First-principles data

hexagonal Y₇Ni₃ intermetallic (space group No. 186) by r²SCAN -> Bader partial charge averaged over Y sites 1.02 e, Bader partial charge averaged over Ni sites -2.39 e